Simulation summary

At the r2SCAN+rVV10 level, C₂₆H₂₈CdN₄O₈ [#2] shows a 44 component of the elastic stiffness tensor in Voigt notation of 7.0 GPa, a 55 component of the elastic stiffness tensor in Voigt notation of 9.8 GPa, a 66 component of the elastic stiffness tensor in Voigt notation of 4.6 GPa, a 14 component of the elastic stiffness tensor in Voigt notation of -1.1 GPa, a 15 component of the elastic stiffness tensor in Voigt notation of 1.7 GPa and a 16 component of the elastic stiffness tensor in Voigt notation of -1.8 GPa.

At the r²SCAN level, Bi1 Nb1 O4 [#15] shows a 44 component of the elastic stiffness tensor in Voigt notation of 121 GPa, a 55 component of the elastic stiffness tensor in Voigt notation of 46.3 GPa, a 66 component of the elastic stiffness tensor in Voigt notation of 52.7 GPa, a 15 component of the elastic stiffness tensor in Voigt notation of -13.3 GPa, a 25 component of the elastic stiffness tensor in Voigt notation of 3.0 GPa and a 35 component of the elastic stiffness tensor in Voigt notation of -28.8 GPa.

At the r²SCAN level, In2 Nb5 Ti4 [#12] shows a 11 component of the elastic stiffness tensor in Voigt notation of 173 GPa, a 12 component of the elastic stiffness tensor in Voigt notation of 127 GPa, a 13 component of the elastic stiffness tensor in Voigt notation of 95.5 GPa, a 22 component of the elastic stiffness tensor in Voigt notation of 169 GPa, a 23 component of the elastic stiffness tensor in Voigt notation of 118 GPa and a 33 component of the elastic stiffness tensor in Voigt notation of 182 GPa.

At the r2SCAN+rVV10 level, Ca2SnSe4 [Pnma] shows a 44 component of the elastic stiffness tensor in Voigt notation of 16.2 GPa, a 55 component of the elastic stiffness tensor in Voigt notation of 16.6 GPa and a 66 component of the elastic stiffness tensor in Voigt notation of 13.0 GPa.